Hg3AsClI2 (space group Pm) was studied in SCAN+rVV10, where its formation energy equals -0.41 eV/atom.